Hf [P63/mmc], vacancy-mediated migration of titanium, substitutional on the Hf site, paired with V_Hf by RPBE on r²SCAN geometries (remark: not checked against measurements) => activation energy for migration in three dimensions 0.92 eV, maximum saddle-point energy of the dopant-moving jumps, with the lowest dopant–vacancy pair as zero 0.92 eV, solute–vacancy binding energy (positive = attractive) 0.01 eV
β-phase Si3N4(10-10) with 4.5 nm⁻² NH2 and 4.5 nm⁻² NH, with 4.5 nm⁻² NH2 exchanged for Br, 1.32 nm² surface cell by RPBE//r²SCAN+rVV10 => E_vac(modified) − E_vac(unmodified), each relative to the potential deep in the slab 1.62 eV
CO adsorbed on bare ZrN(100), coverage 0.73 per nm², intact by r²SCAN+rVV10 (remark: the program warned about an electronic state) => total Bader charge summed over the adsorbate atoms, net of nuclear charge -0.80 e, adsorbate-induced work-function shift, Δφ 0.40 eV
single Co adatom on the Ta(110) surface alloy with 25 at.% Ga in the outermost layer by DFT-PBEsol (remark: not checked against measurements; the added element's arrangement is assumed) => surface migration energy by the hopping mechanism, easiest direction 1.013 eV, exchange-mechanism migration barrier of the adatom at the surface 0.559 eV
(0001)-oriented wurtzite-type Ga0.67Sc0.33N between Hf(0001) electrodes at zero bias, thickness: 8 cation planes, alloy ordering: zigzag chains of the minority cation, electrodes: hcp Hf strained to the film, domain state: single by spin-polarized r²SCAN+rVV10 on geometries relaxed without spin (remark: the same calculation in HSE06 missed its lab check; an interface reacted; rough, as the potential in the film isn't linear) => Φ_n (P pointing away from the interface) 0.83 eV, Φ_n (P pointing toward the interface) 1.31 eV, hole barrier Φ_h at the interface with negative bound polarization charge 2.59 eV, p-type SBH (polarization into the interface) 2.11 eV
bare Ir(111), ordered monolayer of the phosphonic acid C6H7O3P (R-PO(OH)2 → RPO3* + H2, R = phenyl), 5.24 molecules per nm², 2 per cell by BEEF-vdW on rev-vdW-DF2 geometries (remark: this kind of calculation missed its lab check; such changes were mostly too negative) => work function shift ΔΦ on coating -1.98 eV
Ti2N [P42/mnm], zinc atom occupying a titanium lattice site, chemical-potential range limited by precipitation of the pure elements or by vacancies forming spontaneously, without other compounds as competing phases by DFT-r2SCAN (remark: not checked against measurements) => solution energy of Zn under Ti-rich conditions, relative to bulk Zn 3.21 eV, solution energy of Zn under N-rich conditions, relative to bulk Zn 1.01 eV
AuAl2 [Fm-3m], vacancy-mediated migration of palladium, substitutional on the Al site, paired with V_Al by PBEsol on r²SCAN geometries (remark: not checked against measurements; activation energies built on it missed their lab check) => activation energy for migration in three dimensions 1.25 eV, maximum saddle-point energy of the dopant-moving jumps, with the lowest dopant–vacancy pair as zero 1.25 eV
gas-phase dissociation Zr(NCO)(NMe2)3⁺ → Zr(NCO)(NMe2)2 + NMe2⁺ (rearranged) by ωB97M-V//ωB97X-D3(BJ) (remark: not checked against measurements) => dissociation energy D_0 2.26 eV
a-InZnO (In:Zn = 5:1), O atom (of a hydroxyl; neighbours In at 2.24 Å (which has 6 O), In at 2.42 Å (5 O), In at 2.51 Å (5 O); H at 0.971 Å; 0.97 Å from the defect) at an O vacancy holding two H (charge +2; as one H on metal and a hydroxyl; the missing O was bonded to 3 In; nearest metals In at 2.0 Å, In at 2.3 Å, In at 2.7 Å, Zn at 2.8 Å and In at 3.5 Å) by LAK on r²SCAN geometries (remark: such values missed their lab check; a learned potential made the glass) => C_Q (e²qQ/h) of ¹⁷O -6.57 MHz, asymmetry η_Q of the quadrupole coupling tensor 0.49
TiO2 in the rutile structure with Ga on 1 of the Ti sites and Li on 1 of the interstitial sites in 16 formula units, minimum-energy arrangement among those tried, cell and ions relaxed to zero stress, Cm, a ≤ b along the undistorted rutile axes, single-domain state, fixed cell, 0 K by DFT-PBEsol (remark: the same calculation in r2SCAN+rVV10 missed its lab check; the rutile cell can't hold a distortion that may lower it; undoped rutile TiO2 comes out much too soft) => minimum eigenvalue of the total (electronic + ionic) dielectric tensor 88.7, intermediate principal static dielectric constant 110, largest eigenvalue of the static dielectric tensor 170
the reactant complex of the gas-phase ligand exchange MoO2(acac)2 + Al(CH3)3 → MoO2(acac)(CH3) + Al(acac)(CH3)2, singlet; acac: acetylacetonate by ωB97M-V//ωB97X-D3(BJ) (ωB97X-V for some structures) (remark: not checked against measurements) => H(298 K) − ΣH(free reactants, 298 K) -100.3 kJ mol⁻¹
amorphous Ga-Zn oxide (Ga:Zn = 5:1), O atom (bonded to 3 Ga; 3.94 Å from the defect) at an O vacancy holding two H (charge 0; as two H on metals; the missing O was bonded to 3 Ga; nearest metals Ga at 1.7 Å, Ga at 1.9 Å, Ga at 2.0 Å, Ga at 3.2 Å and Zn at 3.2 Å) by DFT-r2SCAN (remark: not checked against measurements; a learned potential made the glass; includes a lasting rearrangement of the glass; with the core hole its sign may differ) => initial-state ΔBE(O 1s) vs. the O mean in the defect-free film 0.21 eV, initial-state contribution to the O 1s binding energy shift, referenced to the same atom with no defect present -0.14 eV
pristine α-Al2O3(1-102), etch step CH3F(g) → CH3 (on 1 O) + F (on 1 Al) (CH3F breaking its C-F bond), 1.22 nm² surface cell by RPBE//r²SCAN+rVV10 (remark: not checked against measurements) => pre-reaction adsorption energy (negative = favorable) -0.17 eV, energy change on forming the product from the separated reactants -0.94 eV
CH3CH(CH3)OH* → CH3CH(CH3)O* + H* on Cp-precovered Mo(110) (2.3 Cp/nm²), surface cell area 1.75 nm² by rev-vdW-DF2 => d_TS(O-H), breaking bond 1.19 angstrom, TS imaginary mode frequency with a frozen slab (absolute value) 1168 cm⁻¹, transition-state net Bader charge of the adsorbate -0.37 e, ZPE correction to E_a,fwd -0.17 eV
BP (F-43m) with 3.12% of the B atoms replaced by Si (1.3×10²¹ cm⁻³), neutral dopants on a regular lattice, r2SCAN cell of the dopant-free crystal, SOC off by DFT-r2SCAN (remark: not checked against measurements) => rms electron–defect scattering matrix element of the dopant multiplied by supercell volume Ω, for q = 0.69 Å⁻¹ at 0.04 eV from the conduction band edge 8 eV Å³